DFT results

Task: estimate the r²SCAN+rVV10 result for HCl/hexagonal La2O3(0001) at 0.8 HCl nm⁻², from the clean surface (1.20 nm^2 surface supercell) (remark: from a provisional projection).
Answer: bond-averaged Cl-La ICOHP for added Cl atoms with La coordination number 2 -2.29 eV and mean ICOBI per Cl–La bond, added Cl with 2 La neighbours 0.37